PBEsol predicts that Ra₂AsPH₂ in Pm, No. 6 has a formation energy referenced to the R3m phases of RaAsH and RaPH of 2.529 meV atom⁻¹.